Computed values

Calculations on methoxo(methyl)bis(methylcyclopentadienyl)hafnium adsorbed on a full inhibitor layer of ethanol (bound by EtOH + OH* → C2H5O* + H2O; 5.9 per nm²) on a-HfO2 slab with 6.7 surface OH per nm² (supercell area of 1.19 nm²) with transition-state theory on optB88-vdW//r2SCAN+rVV10 (remark: not checked against measurements; one patch of a glass that a learned potential made; with estimated vibrations) yield an activation energy of non-dissociative desorption at 250 °C (Arrhenius) of 1.02 eV, a log10 k_des (k_des in s⁻¹) for desorption of the intact molecule at 150 °C of 6.5, a log10 k_des (k_des in s⁻¹) for desorption of the intact molecule at 250 °C of 8.9 and a log10 k_des (k_des in s⁻¹) for desorption of the intact molecule at 350 °C of 10.5.